formula & symmetry & system & method & remark & result \\
\hline
beta-trisilicon tetranitride & P6₃/m, No. 176 & Si-site C (C_Si), q = -2, C relaxed off-site, no electron–phonon scattering, defect density 1e20 cm⁻³ & HSE06 (partly with r²SCAN force constants) + T-matrix and Boltzmann transport & the same calculation in r2SCAN missed its lab check on dopants that give free carriers; the defect's scattering is probably a little low; this method makes the pure crystal's conductivity far too high & mean defect-induced phonon scattering rate at 2 THz 0.45 ns⁻¹; mean defect-induced phonon scattering rate at 3 THz 3.4 ns⁻¹; mean defect-induced phonon scattering rate at 4 THz 7.7 ns⁻¹; mean defect-induced phonon scattering rate at 6 THz 100 ns⁻¹; mean defect-induced phonon scattering rate at 8 THz 120 ns⁻¹; mean defect-induced phonon scattering rate at 12 THz 130 ns⁻¹ \\
interstitial O in amorphous In-Zn oxide (In:Zn = 1:3) & - & at a site where it rests at charge 0 as a peroxide ion, with O bonded to Zn at 2.00 Å, Zn at 2.08 Å, Zn at 2.22 Å, and O bonded to Zn at 2.04 Å, In at 2.13 Å, Zn at 2.13 Å & r²SCAN & a learned potential made the glass; not checked against measurements, and a related check on crystals missed; one site in one model & charge-state transition level (0/2-) referenced to the VBM 0.37 eV \\
SiCl₃F_ads → SiCl₃_ads + F_ads on silicon-terminated TaSi₂(10-12) & - & - & RPBE//rev-vdW-DF2 & the saddle is mainly another motion than the bond's breaking & apparent activation barrier, referenced to the gas-phase reactant 1.10 eV \\
CH₂CHC* + O* → CHCHC* + OH* on Rh(111) & - & - & harmonic transition-state theory on rev-vdW-DF2 & this method missed its lab check on barriers & base-10 logarithm of the per-site forward rate constant in s⁻¹ at 200 °C and unit coverages 0.2; base-10 logarithm of the per-site forward rate constant in s⁻¹ at 300 °C and unit coverages 2.5; base-10 logarithm of the per-site forward rate constant in s⁻¹ at 400 °C and unit coverages 4.1; log10 of the reverse rate constant in s⁻¹ at 300 °C, per site at unit coverages 4.6 \\